DFT results

formula & space group & system & functional & energy of formation [eV] \\
\hline
Cs2Pb2Se3 & C2/c & neutral Se vacancy, Se-rich & r²SCAN+rVV10 & 2.51 \\
HfTa₃C₄ & P2/c & neutral vacant C site, C-rich & DFT (r2SCAN) & 0.70 \\
Pd₅Ga₂ & Pnma & neutral vacant Pd site, Pd-rich & DFT (r2SCAN) & 1.25 \\
ZnSnSb₂ & I-42d & neutral vacant Zn site, Zn-rich & DFT (r2SCAN) & 1.37 \\
Hf₃TaN₂ & P2₁/m & neutral vacant N site, N-rich & DFT (r2SCAN) & 3.78 \\
V₂O₃ & C2/c & neutral vacant vanadium site, V-rich & r²SCAN+U & 4.01 \\
Sr₄Nb₅O₁₅ & C2/m & neutral vacant O site, O-rich & DFT (r2SCAN) & 6.56 \\
Mg2Cd2Te3Se & C2 & neutral Cd vacancy, Cd-rich & r²SCAN+rVV10 & 3.23 \\
CuAu-ordered CuInTe₂ & - & neutral vacant Cu site, Cu-rich & r²SCAN+rVV10 & 0.17 \\
anti-CdI2-type Ti₂O & P-3m1 & neutral vacant O site, O-rich & DFT (r2SCAN) & 5.79 \\
AlIr₂O₆ & P321 & neutral vacant O site, O-rich & DFT (r2SCAN) & 3.90 \\
CaPdIn₅ & P4/mmm & neutral vacant In site, In-rich & DFT-PBEsol & 0.86 \\